compound, symmetry, system, theory, average DOS within approximately ±0.4 eV of the Fermi level [states/eV per atom]
VTaC2, R-3m, "molybdenum-for-vanadium substitution, Mo doping level: 14.3%", GGA-PBE, 0.433